ordered In0.5Ga0.5As (11-20) surface (P3m1, No. 156), 8.4 Å thick film by PBE -> computed Eg 1.12 eV [measured: bulk In0.5Ga0.5As (alloy, F-43m): band gap 0.75 eV]
MnBiSbTe4 (R3m), sheet, 2 layers by LDA -> maximum site-projected spin moment 4.564 Bohr magnetons
C1 Si2 (P3m1, No. 156), neutral O interstitial, periodic cell with 24 atoms by r²SCAN (remark: doubtful: the cells may differ in a second way, such as a distortion that only some of them made, so their differences needn't come from the stated change) -> electronic DOS in a window of about ±0.4 eV centered on the Fermi energy 0.148 states/eV per atom
ordered TiNCl0.5Br0.5 (R3m, No. 160), 2D form, 1 layer thick by revPBE (remark: doubtful) -> ionization potential 5.94 eV
ordered Ga0.2Al0.4In0.4Sb (Cm, No. 8) by PBE+D4 -> formation energy -0.08 eV per atom
silver (0001) surface (R-3m, No. 166), 7.0 Å thick film by PBE+D3 -> WF 4.58 eV [measured: Ag (phase not stated): work function 4.46 eV (average over surfaces)]
MoSeTe (P-3m1), sheet, 3 layers by revTPSS -> computed smallest valence-to-conduction band gap at the same k-point 1.264 eV
open-framework Si (Si24) (Cmcm), (001) surface, 6.4 Å film, hydrogen-capped by PBE0@PBE -> ionization potential 5.23 eV
Ga2AlAs3 (Cmc21) by r²SCAN -> average volume per atom 22.8 Å3/atom
ordered Li2Se0.25S0.75 (Pm-3m, No. 221), neutral vacant S site, 48-atom cell, μi = μi(pure element) by PBE+D3(BJ) (remark: doubtful: it includes the strain energy of another functional's geometry) -> defect formation energy 5.20 eV
As3 B1 Ga2 (100) surface (Imm2, No. 44), 5.7 Å thick film by PBE -> surface energy σ 0.63 J m⁻²
ordered In0.8Al0.2Sb (R3m, No. 160) by PET-OMat-S (machine-learned potential) (remark: without LO-TO splitting) -> highest optical phonon frequency at Γ 293 cm^-1